Q: What does HSE06 hybrid DFT give for Au substituting for Mg in MgLaCuZn [F-43m] (1 in 8)?
A: The energy of substitution is -0.13 eV.

Task: estimate the DFT (PBEsol) result for the (11-20) surface of Cr2AlC [R3m] (5.6 Å film).
Answer: E_vac − EF 4.20 eV

Q: What does r2SCAN meta-GGA give for V(S)⁰ in rhombohedral Hf₂S₃ [R-3, #148] (30-atom host supercell)?
A: The electronic DOS in a window of about ±0.4 eV centered on the Fermi energy is 0.390 states/eV per atom.

Q: What does r2SCAN+SOC give for orthorhombic Ag₃SeF₂ [Immm, #71]?
A: The E_f is -0.85 eV/atom.

Q: What does r2SCAN meta-GGA give for the (11-20) surface of hexagonal La₂AsSb [P6₃/mmc, #194] (4.4 Å thick layer)?
A: The E_surf is 0.80 J/m².

Q: What does PET-OMAD-S (machine-learned potential) give for the (11-20) surface of hexagonal Al₂C [P6₃/mmc, #194] (9.3 Å thick layer)?
A: The E_surf is 1.67 J/m².

Task: estimate the HSE06 hybrid DFT result for tetragonal Hg₂SiTe₄ [I-42m, #121].
Answer: E_f -0.21 eV/atom

Q: What does HSE06 hybrid DFT give for the (110) surface of cubic Ca₂AuGa [Fm-3m, #225] (10.2 Å thick layer) (remark: doubtful: it includes the strain energy of another functional's geometry)?
A: The E_surf is 0.65 J/m².

Q: What does TM give for monoclinic Ca₃Ga₄Al₂ [C2/m, #12]?
A: The electronic DOS in a window of about ±0.4 eV centered on the Fermi energy is 0.404 states/eV per atom.

Task: estimate the HSE06 hybrid DFT result for B substituting for Te (3-fold site) in Mo3Te4 [R-3] (1 in 16) (remark: doubtful: it includes the strain energy of another functional's geometry).
Answer: energy of substitution 3.03 eV

Task: estimate the DFT (PBEsol) result for the (11-20) surface of AlB2-type BaGa₂ (17.5 Å thick layer).
Answer: E_surf 0.91 J/m²

Task: estimate the optPBE-vdW result for the (001) surface of Zr2CrN3 [Immm] (9.3 Å film) (remark: doubtful: it includes the strain energy of another functional's geometry).
Answer: E_surf 2.67 J/m²

Q: What does DFT (PBEsol) give for a (001) slab of Ti₄Nb₂Mo (~12 Å slab cut parallel to {11-20} of the hexagonal parent structure, with Cr occupying the outermost Nb sites)?
A: The E_vac − EF is 4.23 eV.

Q: What does HSE06 hybrid DFT give for a (100) slab of Ba₃Sr₂Pt (~9 Å thick, indexed on the ordered crystal's axes)?
A: The E_vac − EF is 2.45 eV.

Task: estimate the r2SCAN meta-GGA result for Ru substituting for Nb in fergusonite LaNbO4 [C2/c] (1 in 4).
Answer: a-axis length 7.278 Å, lattice parameter b 11.53 Å, unit-cell parameter c 5.160 Å, average nearest-neighbor distance at the 4-coordinate dopant site 1.856 Å and change in cell volume per atom -1.205 %

Task: estimate the DFT (PBEsol) result for the (010) surface of monoclinic Bi₃TeSe₃ [P2₁/m, #11] (8.1 Å thick layer).
Answer: ionisation energy 4.76 eV

Task: estimate the SevenNet-0+D3(BJ) (machine-learned potential) result for monoclinic In₆PSb₅ [C2, #5] (remark: without LO-TO splitting).
Answer: highest phonon wavenumber at q = 0 (without LO–TO splitting) 284 cm-1

Q: What does HSE06 hybrid DFT give for Rh10GeAs4 [C2/m]?
A: The electronic DOS in a window of about ±0.4 eV centered on the Fermi energy is 0.310 states/eV per atom.

Q: What does PET-OMat-S+D3(BJ) (machine-learned potential) give for V(Ag)⁰ in tetragonal LiSr₂AgO₄ [P4/mmm, #123] (relative to the pure elements, supercell of 32 atoms)?
A: The ΔEf is 3.48 eV.

Q: What does r2SCAN meta-GGA give for the (100) surface of tetragonal ZrIr₂In [I4/mmm, #139] (8.6 Å thick layer)?
A: The computed energy gap is 0.00 eV.

Task: estimate the r2SCAN meta-GGA result for Ni(Zn) (next to 4 Al and 8 Zn) in tetragonal Zn₃Al [P4/mmm, #123] (site fraction 1/24).
Answer: electronic DOS in a window of about ±0.4 eV centered on the Fermi energy 0.269 states/eV per atom

Task: estimate the SCAN result for CdHgS2 [R3m] (remark: doubtful: it includes the strain energy of another functional's geometry).
Answer: E_f -0.47 eV/atom

Q: What does r2SCAN50 give for Y(Lu) in pyrochlore Lu₂Sn₂O₇ (site fraction 1/8)?
A: The computed largest energy gap near the Fermi level is 7.805 eV and the computed occupied-unoccupied gap is 7.805 eV.

Task: estimate the DFT (PBEsol) result for monoclinic Cu₂B₂S₂TeSe [C2, #5] (remark: doubtful).
Answer: low-frequency dielectric constant 11.2